First-principles data

SbO2F (Cc), interstitial Sb by HSE06 → transition level above valence band (+5/+3) 0.93 eV, transition level below conduction band (+5/+3) 2.31 eV, transition level above valence band (+3/+1) 2.59 eV, transition level below conduction band (+3/+1) 0.64 eV